With r2SCAN, we obtain for magnesium cadmium zinc sulfide (MgCd₂Zn₃S₆) (P3m1, No. 156) a mh* (harmonic average over directions) of 0.618 m₀.
With r2SCAN, we obtain for Ba₂Ag₂SeTeH₂ (P4mm, No. 99) a mh* (harmonic average over directions) of 0.713 m₀.
Calculations on AuAlS2 (Pccm) with r²SCAN+rVV10+SOC yield a mh* (harmonic average over directions) of 0.298 m₀.
Calculations on ordered Sn₂ZnS₁.₅Se₁.₅ (P3m1, No. 156) with r2SCAN yield a mh* (harmonic average over directions) of 0.390 m₀.
Calculations on MgAg2SnS4 (P-42m) with rVV10 (remark: doubtful: the gap is so narrow that the bands may be inverted) yield a mh* (harmonic average over directions) of 0.237 m₀.
With PBEsol, we obtain for Ag₂ScBO₄ (I4̄, No. 82) (remark: doubtful) a mh* (harmonic average over directions) of 1.896 m₀.
Calculations on calcium indium aluminum chloride (CaInAlCl₆) (P312, No. 149) with LDA (remark: doubtful) yield a mh* (harmonic average over directions) of 0.754 m₀.
Calculations on BAl₃P₃As (P3m1, No. 156) with mTASK yield a mh* (harmonic average over directions) of 0.373 m₀.
With r2SCAN, we obtain for Cs₂ZrBr₅Cl (Cm, No. 8) (remark: doubtful) a mh* (harmonic average over directions) of 2.145 m₀.
With vdW-DF3-opt1, we obtain for ordered Cs₀.₂₅K₀.₂₅Rb₀.₅MgSb (I4mm, No. 107) a mh* (harmonic average over directions) of 0.506 m₀ and a mixing enthalpy with respect to P4mm CsRbMg₂Sb₂ and P4mm KRbMg₂Sb₂ of 1.626 meV/atom.
Calculations on the Li-Be-Zr-Au compound LiBeZrAu (F4̄3m, No. 216) with SCAN+rVV10 (remark: doubtful) yield a mh* (harmonic average over directions) of 1.117 m₀.
Calculations on MgTl₂SiSe₄ (I4̄2m, No. 121) with PBEsol yield a mh* (harmonic average over directions) of 0.506 m₀, an isotropic shear modulus μ (Hill approximation) of 13.14 GPa, a Young's modulus (Voigt–Reuss–Hill average) of 34.58 GPa, an elastic tensor component C11 of 47.64 GPa and an elastic tensor component C12 of 19.42 GPa.
With mTASK, we obtain for the K-Mg-Bi compound KMg₄Bi₃ (R3̄m, No. 166) a mh* (harmonic average over directions) of 0.299 m₀.
Calculations on silver lead aluminum telluride (AgPbAlTe₃) (Cm, No. 8) with r²SCAN+rVV10 (remark: doubtful) yield a mh* (harmonic average over directions) of 0.531 m₀.
With HLE16, we obtain for Cd₃Be₂Se₂Te₃ (R3m, No. 160) a mh* (harmonic average over directions) of 0.477 m₀.
With r2SCAN, we obtain for iridium bismuth telluride (IrBiTe) (Pca2₁, No. 29) a mh* (harmonic average over directions) of 0.255 m₀.
Calculations on Mg₅CdS₂Se₄ (P1, No. 1) with TASK yield a mh* (harmonic average over directions) of 0.706 m₀.
With r2SCAN, we obtain for Ga₇P₄As₃ (R3m, No. 160) a mh* (harmonic average over directions) of 0.188 m₀.
Calculations on SbAsO₄ (I4₁/a, No. 88) with r2SCAN yield a mh* (harmonic average over directions) of 1.080 m₀.
Calculations on ordered AlP₀.₂₅As₀.₅Sb₀.₂₅ (I4̄2m, No. 121) with rMGGAC yield a mh* (harmonic average over directions) of 0.400 m₀.
Calculations on Sr3BaS4 (P4/mmm) with PBEsol yield a mh* (harmonic average over directions) of 0.512 m₀, an isotropic shear modulus μ (Hill approximation) of 31.49 GPa, a Young's modulus (Voigt–Reuss–Hill average) of 78.37 GPa, an elastic tensor component C11 of 90.44 GPa and an elastic tensor component C12 of 44.38 GPa.
Calculations on MgCdZnSe3 (R3m) with r2SCAN yield a mh* (harmonic average over directions) of 0.392 m₀.
Calculations on ordered Rb₀.₅Cs₀.₅ScTe₂ (P6̄m2, No. 187) with r2SCAN yield a mh* (harmonic average over directions) of 0.376 m₀.
Calculations on cesium potassium lithium fluoride (Cs₂K₃LiF₆) (C2, No. 5) with r²SCAN+D4 (remark: doubtful) yield a mh* (harmonic average over directions) of 3.389 m₀.